{"compound": "ordered Cd0.5Zn0.5Se0.5Te0.5", "space_group": "Pmm2", "system": "ε_biax = +2% in the (001) plane, all other strains zero", "method": "PET-MAD-S 1.6 (machine-learned potential)", "lowest optical phonon at the zone centre (negative if imaginary) [cm⁻¹]": 51.08}
{"compound": "HfTaO4", "space_group": "P4/mmm", "method": "DFT-PBEsol", "lowest optical phonon at the zone centre (negative if imaginary) [cm⁻¹]": -103.8}